sX-LDA gives Be₂Si₂P₃Sb (C2, no. 5) a computed VBM–CBM gap of 1.0 eV.
PET-OMat-S (machine-learned potential) gives zinc zirconate (R3c, no. 161) (constrained to the ZnTiO₃ lattice) a stiffness matrix element C44 of 73.72 GPa, a ν_H of 0.383, an isotropic aggregate V_P of 7.355 km/s, a v_t (polycrystal) of 3.205 km/s and an elastic-constant Debye temperature T_D of 489.8 K.
SevenNet-l3i5 (machine-learned potential) predicts that Au₂Ag₃ (R-3m, no. 166) has a bulk modulus B_0 of 114 GPa.
SCAN+rVV10 predicts that Y₄AuZn (P4/mmm, no. 123) has a ΔH_f of -0.5 eV/atom.